Calculated properties

Task: estimate the PBEsol result for Ni3B (Cmcm).
Answer: N(E) within ~0.4 eV of E_F 0.851 states/eV per atom